Computed values

Crystal, Space group, Method, Remark, net magnetization [μB per atom]
tetragonal ZnNiMnF6, #102, r2SCAN+U, -, 0.3
Hf2TiNbN4, P4/mmm, DFT (r2SCAN), -, 0.0
LaPtTaO6, P312, DFT (r2SCAN), -, 0.0
rhombohedral BiGaO3, #161, r2SCAN+U, -, 0.0
hexagonal ScPt2In2, #194, DFT (r2SCAN), -, 0.0
orthorhombic Ba2AgF8, #71, DFT (r2SCAN), -, 0.0
Sc3Rh4Al, R-3m, DFT (r2SCAN), -, 0.0
orthorhombic MgRhBi, #62, r2SCAN+rVV10, -, 0.0
tetragonal Sc2O2Se, #139, HSEsol, -, 0.0
tetragonal ZrOS, P4/nmm, hybrid DFT (HSE06), -, 0.0
TiC, P63/mmc, DFT (r2SCAN), -, 0.0
rhombohedral Pd2TeSe2, #166, rev-vdW-DF2, -, 0.0
monoclinic GaSiPN4, #9, DFT (r2SCAN), -, 0.0
monoclinic Si2Te3, #8, hybrid DFT (HSE06), -, 0.0
orthorhombic Sr2CeO4, #55, DFT (r2SCAN), -, 0.0
trigonal Zr3VBeB7, #156, DFT (r2SCAN), -, 0.0
trigonal ScHfTe3, #156, DFT (r2SCAN), -, 0.0
hexagonal YAs, #187, DFT (r2SCAN), -, 0.0
SrNb2O6, P21/c, r2SCANh, -, 0.0
Ca6CBi2, Fm-3m, DFT (r2SCAN), -, 0.0
triclinic Ta5Fe6GeSb4, #1, DFT (r2SCAN), -, 0.0
tetragonal In6Sn5, #139, DFT-PBEsol, -, 0.0
hexagonal LiBaP, #194, r2SCAN+rVV10, -, 0.0
tetragonal FeSi2, #123, DFT (r2SCAN), the magnetic order is undecided, 0.0